Sn2Ca3Si4O14 [C2/c] | DFT-r2SCAN | theoretical band gap: 3.61 eV
ScCo4Zn8 [I4/mmm] | DFT-r2SCAN | hyperbolic window width: 0.00 eV | ⟨ε_2^inter⟩ (800–2500 nm): 32
V2RbCsO6 [C2/c] | DFT-r2SCAN | formation energy from the elements: -2.53 eV per atom
Ca2Mg3Ag2 [C2/m] | DFT-r2SCAN | main component V_zz of the EFG tensor at Ca: -1.21 ×10²¹ V/m² | EFG asymmetry (Ca): 0.80 | absolute value of the nuclear quadrupole coupling constant of calcium: 1.20 MHz | maximum calcium nuclear quadrupole resonance (NQR) frequency: 0.239 MHz | main component V_zz of the EFG tensor at Ag: 5.62 ×10²¹ V/m² | EFG asymmetry (Ag): 0.46